Computed values

According to optB88-vdW, Ta3Re3S11Cl (space group P-1, No. 2) (far pair) (remark: doubtful: it includes the strain energy of another functional's geometry) has a pair interaction energy (negative = attractive) of 0.112 eV.

At the PBEsol+DMFT level, the (100) face of ZrTaCoSi2 (space group I-4m2, No. 119) (3.8 Å film) shows a maximum long-time d-shell magnetic moment in the paramagnetic phase of 0.243 μB, a largest instantaneous d-shell magnetic moment of 1.450 μB and a quasiparticle mass enhancement of 1.168.

At the r2SCAN level, MnZnGa4O8 (space group F-43m, No. 216) (remark: doubtful) shows a reciprocal of the direction-averaged inverse hole effective mass of 3.557 m₀.

According to PBEsol, Rh8CoNi (space group P2/m, No. 10) has a mean atomic volume of 13.0 A^3/atom.

At the PBEsol level, Ag on the Cu site (Ag_Cu) in H2CuSe2O6 (space group P2_1/c, No. 14) (1 in 4) (remark: not the ground state) shows a highest spin moment of any atom of 0.615 μB.

According to r2SCAN, the (001) face of NbMn4P2 (space group P4_2/mnm, No. 136) (9.0 Å film) has a N(E) within ~0.4 eV of E_F of 0.987 states/eV per atom.

At the r²SCAN+D3(BJ)-ATM level, a neutral O vacancy (site 3 of 4) in KLuW2O8 (space group C2/c) (48-atom cell, from the pure elements) shows a formation energy E_f of 5.75 eV.

At the r²SCAN+rVV10 level, a neutral vacancy on the Ge sublattice (V_Ge) (site 2 of 2) in ordered Ge0.75Si0.25C (space group P-6m2, No. 187) (32-atom cell, from the pure elements) shows a formation energy E_f of 5.01 eV.

According to r2SCAN, a neutral Cd vacancy (site 3 of 4) in Cd4S3Se (space group P3m1) (32-atom cell) has an average outward displacement of the defect's nearest neighbors of -0.103 Å and a maximum atomic displacement in the host lattice of 0.278 Å.

According to r2SCAN, TaMoCo4 (space group C2/m) has a N(E) within ~0.4 eV of E_F of 1.090 states/eV per atom, a DOS spin polarization near E_F of -13.01 % and a highest spin moment of any atom of 1.846 μB.

According to PBEsol, a neutral H interstitial (H_i) in PdZn8 (space group I4/mmm, No. 139) (27-atom cell) has a N(E) within ~0.4 eV of E_F of 0.269 states/eV per atom.

According to GAM, MgCdGe2P4 (space group I-4, No. 82) has a calculated largest spacing between adjacent energy levels near the Fermi level of 1.772 eV and a calculated energy gap between occupied and unoccupied states of 1.772 eV.

At the PBEsol level, a neutral vacancy on the Mn sublattice (V_Mn) in MnFeSi2 (space group P2_1, No. 4) (32-atom cell, from the pure elements) shows a formation energy E_f of 1.53 eV.

According to mBEEF, PuRu (space group Pm-3m) (remark: doubtful) has a N(E) within ~0.2 eV of E_F of 2.310 states/eV per atom, a Fermi velocity averaged over the Fermi surface of 1.888 10⁵ m/s, a DOS spin polarization near E_F of 76.30 % and a highest spin moment of any atom of 5.101 μB.

According to PBEsol, PtAs (space group P-3m1) has a N(E) within ~0.4 eV of E_F of 0.399 states/eV per atom.

At the HSE06 level, AuAgS4 (space group P2/c, No. 13) shows a mean atomic volume of 21.4 A^3/atom.